Calculated properties

* θ-TaN(0001), with a full layer of NH in the places of the next N: PBEsol ΔSCF on r2SCAN+rVV10 geometries (remark: its lab check passed, but had no case like this; an idealized termination; its calibration, in a metal, may not carry over) bulk Ta 4f7/2 BE (interior line, vs. EF, calibrated to one measured peak) 23.30 eV